| crystal | space group | system | functional | remark | result |
|---|---|---|---|---|---|
| adsorbate-free In2O3(111) in the bixbyite structure | - | surface In atom (bonded to 5 O, and to O of the adsorbate; 1.0 Å below the adsorbate-free surface's top heavy atom; one of 3 alike) beside reacted H2O2 (split into HO2 (on In) and H (on O)), coverage 0.56 per nm² | PBEsol ΔSCF on r2SCAN+rVV10 geometries | its calibration, in a metal, may not carry over; other products may be lower | In 3d5/2 BE (vs. E_vac of the adsorbate-free surface, one-point calibration to experiment) 449.49 eV |
| GaSe-type Ga2SeTe bilayer in AbbA BaaB stacking with the layers facing each other through their Se planes, each layer Se-Ga-Ga-Te from the interface outward | - | sites lettered from the bottom, anions in capitals | r2SCAN+rVV10 | not checked against measurements | interlayer spacing d (between the facing atomic planes) 3.279 Å; interlayer shear mode frequency in the rigid-layer approximation 12.2 cm⁻¹; interlayer breathing mode frequency in the rigid-layer approximation 23.6 cm⁻¹ |
| bond-breaking step that turns adsorbed RuH2(PF3)2 into adsorbed RuH(PF3)2 plus hydrogen adatom on Al/Ru-terminated RuAl(110) | - | - | harmonic transition-state theory on rev-vdW-DF2 | this method missed its lab check on barriers | log10(k_rev/s⁻¹) at 300 °C, per site at unit coverages 9.8 |
| monoclinic HfO2 | - | Mo(Hf) | hybrid DFT (HSE06) | - | d_min(Mo–O), q = -4 2.09 Å; off-center distance of the Mo dopant, charge state -4 0.63 Å |
| amorphous In-Zn oxide (In:Zn = 1:5) | - | O atom (bonded to 4 Zn; 3.27 Å from the defect) at an O vacancy (charge 0; the missing O was bonded to 4 Zn; nearest metals Zn at 1.7 Å, Zn at 1.8 Å, Zn at 1.9 Å, Zn at 2.1 Å and Zn at 3.2 Å) | LAK on r2SCAN geometries | such values missed their lab check; a learned potential made the glass; it may ionize in a larger cell; the sign means little, as η is near 1 | oxygen-17 quadrupolar coupling C_Q -1.83 MHz |
| amorphous ternary oxide containing gallium and zinc in a mole ratio of 1 to 1 | - | O atom (bonded to 3 Ga; 3.28 Å from the defect) at an O vacancy (charge +2; the missing O was bonded to 2 Ga and 1 Zn; nearest metals Zn at 1.5 Å, Ga at 2.1 Å, Ga at 2.9 Å, Zn at 3.1 Å and Ga at 3.3 Å) | DFT (r2SCAN) | not checked against measurements; a learned potential made the glass; includes a lasting rearrangement of the glass; without the cell's charged background, about 0.2 eV higher per unit of positive charge; with the core hole its sign may differ | initial-state O 1s binding energy relative to the average for oxygen in the defect-free film 0.49 eV; initial-state O 1s core-level binding energy shift relative to the same atom in the defect-free structure 0.20 eV |
| Ti(0001) at a terrace loading of 7.6 F/nm² | - | etch step *TiF2 + *F → TiF3(g) (the Ti is an adatom, and takes F from the terrace), 1.19 nm² cell | rev-vdW-DF2//r2SCAN+rVV10 | not checked against measurements; a higher saddle may lie on the way; its electronic state is in doubt; r2SCAN+rVV10's magnetism here may be an artefact | activation energy Ea 0.84 eV; Ea,rev (from the adsorbed products) 0.22 eV |
| H + Ta(CH3O)5 → H2 + Ta(CH3O)4(HCHO) (abstraction, gas phase) | - | - | PBE0-D3(BJ)//ωB97X-D3(BJ) | the same calculation in ωB97M-V missed its lab check on transition metals' reaction enthalpies | enthalpy of reaction at 298 K -39.8 kJ/mol |
| polar orthorhombic (Pca21) ZrO2 with La on 6.25% of the cation sites and compensating vacancies on 1.56% of the O sites | - | (001) film at -3% biaxial strain, one quasi-random Zr30La2O63 cell, uniform polarization reversal with the polar and spacer layers swapping roles | r2SCAN+rVV10 | - | transition-state cell volume normalised by the number of cation sites 33.21 Å3; calculated band gap (at the transition state) 3.93 eV |
| TiSi2 | Cmcm | free-standing 1.47 nm diameter [100] nanowire, 42 atoms per repeat, as Ti14Si28 | RPBE on rescaled r2SCAN geometries | functionals differ widely on its moments; its moments gain little, and may vanish with more k-points | density of states at the Fermi level 0.594 states/(eV atom) |
| gas-phase dissociative ionization e⁻ + Nb(O)HEt2 → Nb(O)HEt⁺ + C2H5 + 2 e⁻ | - | - | B2GP-PLYP-D3(BJ)//ωB97X-D3(BJ) | not checked against measurements | thermodynamic threshold (T = 0 K) 9.89 eV |
| indium gallium zinc oxide InGaZnO4 | P2/m, monoclinic | Sn(Ga)-Va(Ga) pair, with its cations ordered, net spin 2 μB at charge 0 and 1 μB at charge -1 | HISS + one-dimensional multiphonon theory with HSE06 coupling | one charge is never the lowest (negative U); the spin is unsure; such values missed their lab check badly, and real capture can be far faster | direct non-radiative multiphonon capture cross-section for electrons at 300 K, defect initially in charge state 0 7.2e-18 cm² |